DFT results

PBEsol (partly with r2SCAN force constants) + T-matrix and Boltzmann transport run on zinc-blende indium monophosphide, substitutional Pb on the In site, q = +1, no scattering by free electrons or holes (remark: the same calculation in r2SCAN missed its lab check on dopants that give free carriers; the defect's scattering is probably a little low) finished: κ_ph (T = 300 K, n_def = 1 × 10¹⁷ cm⁻³) = 51.0 W/(m K), κ_L at 300 K with 1 × 10¹⁸ defects/cm³ = 49.5 W/(m K), κ_ph (T = 300 K, n_def = 1 × 10¹⁹ cm⁻³) = 41.5 W/(m K), k_ph (300 K, defect conc. 1e20 cm⁻³) = 24.7 W/(m K), phonon thermal conductivity at 300 K and a defect density of 1 × 10²¹ cm⁻³ = 11.2 W/(m K)
HSE06 (partly with r2SCAN force constants) + T-matrix and Boltzmann transport run on zinc-blende AlAs (F-43m), Ru on Al's site, charge +1, no free-carrier scattering, 1e20 defects/cm³ (remark: the same calculation in r2SCAN missed its lab check on dopants that give free carriers; the defect's scattering is probably a little low) finished: lattice thermal conductivity κ_L at 300 K for a boundary mean free path of 20 nm = 7.57 W/(m K), lattice thermal conductivity κ_L at 300 K for a boundary mean free path of 100 nm = 16.7 W/(m K), lattice thermal conductivity κ_L at 300 K for a boundary mean free path of 1000 nm = 30.6 W/(m K)
r2SCAN + T-matrix and Boltzmann transport run on 4H-carborundum, substitutional F on the C site, 4H polytype, C(h) site, q = +3, no phonon-carrier scattering, defect concentration 1×10²⁰ cm⁻³, directionally averaged (remark: this method missed its lab check on dopants that give free carriers; rough, as a distortion around the defect is nearly unstable) finished: lattice thermal conductivity κ_L at 300 K in the mass-only approximation for defect scattering = 416 W/(m K)
PBEsol (partly with r2SCAN force constants) + T-matrix and Boltzmann transport run on cubic diamond (carbon), Cl interstitial, q = +1, no scattering by free electrons or holes (remark: the same calculation in r2SCAN missed its lab check on dopants that give free carriers; from a small supercell, whose images affect the defect strongly) finished: κ_ph (T = 300 K, n_def = 1 × 10¹⁷ cm⁻³) = 2290 W/(m K), κ_L at 300 K with 1 × 10¹⁸ defects/cm³ = 2120 W/(m K), κ_ph (T = 300 K, n_def = 1 × 10¹⁹ cm⁻³) = 1380 W/(m K), k_ph (300 K, defect conc. 1e20 cm⁻³) = 477 W/(m K)